First-principles data

* B2 AgSc (space group #221): PBEsol density of states within about 0.4 eV of the Fermi level 1.036 states/eV per atom